SnGeSi4N8 (space group Pm)
functional: GFN1-xTB (tight binding)
longitudinal speed of sound in a polycrystal: 7.414 km/s
transverse speed of sound in a polycrystal: 3.962 km/s
elastic Debye temperature: 579.0 K

rock-salt yttrium monoselenide
functional: SevenNet-l3i5 (machine-learned potential)
longitudinal speed of sound in a polycrystal: 4.331 km/s
transverse speed of sound in a polycrystal: 1.996 km/s
elastic Debye temperature: 231.5 K

ZnPo (zinc polonide) (space group F-43m)
functional: LDA
longitudinal speed of sound in a polycrystal: 2.927 km/s
transverse speed of sound in a polycrystal: 1.438 km/s
elastic Debye temperature: 153.1 K

Mn4Bi3 (space group C2/m)
functional: PBEsol
longitudinal speed of sound in a polycrystal: 3.252 km/s
transverse speed of sound in a polycrystal: 1.923 km/s
elastic Debye temperature: 235.1 K

CoAg7 (space group Fm-3m), at the lattice parameters of CoPd7
functional: r2SCAN
remark: doubtful
longitudinal speed of sound in a polycrystal: 5.082 km/s
transverse speed of sound in a polycrystal: 2.329 km/s
elastic Debye temperature: 319.5 K

Ni2CuAl4 (space group I4/mmm)
functional: PBEsol
remark: doubtful
longitudinal speed of sound in a polycrystal: 6.140 km/s
transverse speed of sound in a polycrystal: 3.387 km/s
elastic Debye temperature: 473.4 K

CrH3 (chromium trihydride) (space group Pm-3m)
functional: MACE-MPA-0 (machine-learned potential)
longitudinal speed of sound in a polycrystal: 7.783 km/s
transverse speed of sound in a polycrystal: 4.943 km/s
elastic Debye temperature: 944.1 K

Mn8C (space group Fm-3m)
functional: MACE-MPA-0 (machine-learned potential)
longitudinal speed of sound in a polycrystal: 5.988 km/s
transverse speed of sound in a polycrystal: 3.059 km/s
elastic Debye temperature: 461.3 K